| crystal | space group | case | functional | remark | result |
|---|---|---|---|---|---|
| RbYS2 | R-3m | - | DFT-PBEsol | without LO-TO splitting | highest phonon wavenumber at q = 0 (without LO–TO splitting) 269 cm-1 |
| Mg3ZnO4 | Pmm2, #25 | (001) in-plane biaxial strain of -1.5% | DFT-PBEsol | without LO-TO splitting | highest phonon wavenumber at q = 0 (without LO–TO splitting) 556 cm-1 |
| WRuNi2 | I4/mmm, #139 | - | HISS | - | transverse acoustic velocity v_T in polycrystalline form 3.043 km s⁻¹; elastic Debye temperature θ_D 441.0 K |
| YCoH6 | R-3m, #166 | - | TPSS | - | atomic volume 7.2 Å³ per atom |
| TaWNb4 | Cmmm | - | PET-OMat-S (machine-learned potential) | - | E_form 0.00 eV atom⁻¹ |
| RbLiF2 | Cmcm, #63 | - | DFT (r2SCAN) | - | theoretical density 3.568 g cm⁻³; average distance from each atom to its closest neighbor 2.110 Å; a-axis lattice constant 3.412 Å; b lattice parameter 12.13 Å; cell parameter along the c axis 5.868 Å; avg. NN distance at the F site (2 neighbors) 1.899 Å |
| Y3Hf2ZrP6 | C2/m, #12 | - | PET-MAD-S 1.6 (machine-learned potential) | - | polycrystalline shear modulus in the Voigt-Reuss-Hill approximation 64.42 GPa; Hill-averaged Young's modulus 160.7 GPa; Γ-point frequency of the computational cell's topmost phonon branch 330.9 cm-1; ΔE_mix vs. R-3m YHfP2 and R-3m YZrP2 -0.932 meV per atom; Voigt-Reuss-Hill Poisson ratio ν_VRH 0.248; longitudinal sound velocity v_l (polycrystalline) 5.584 km s⁻¹ |
| CuSiPS | R3m, #160 | - | DFT (r2SCAN) | - | bulk elastic modulus 102 GPa |